Calculations on RbPrSe2 (R-3m) with PBE yield a density of 4.71 g/cm³ and an energy above competing phases of -145 meV/atom.

With r2SCAN+U, we obtain for ilmenite-type MnNiO3 a density of 5.67 g/cm³.

When NaMnO2 (β, Pmmn) is measured, the density is 4.2 g/cm³. With r2SCAN+U, we obtain for sodium manganese oxide (NaMnO2) (No. 63) a density of 4.20 g/cm³ and an energy above competing phases of 19 meV/atom.

With r2SCAN+rVV10, we obtain for CsPbI3 (P4/mbm) a density of 5.01 g/cm³, an energy above competing phases of 37 meV/atom and a cohesive energy of 2.81 eV/atom.

With r2SCAN+rVV10, we obtain for barium iron gallium selenide (BaFeGaSe4) (No. 1) a density of 4.89 g/cm³ and a cohesive energy of 4.12 eV/atom.

Calculations on AsP2RbZn4 (No. 123) with r2SCAN+rVV10 yield a density of 4.82 g/cm³, an energy above competing phases of 11 meV/atom and a cohesive energy of 2.60 eV/atom.

With r²SCAN, we obtain for intermetallic Sc2Pt2Al (No. 71) a density of 9.24 g/cm³, an energy above competing phases of 64 meV/atom, a cohesive energy of 5.80 eV/atom and a states at Fermi level of 0.51 per eV per atom.

With PBEsol, we obtain for K3Fe4S6 (C2/m) a density of 3.42 g/cm³ and a states at Fermi level of 0.73 per eV per atom.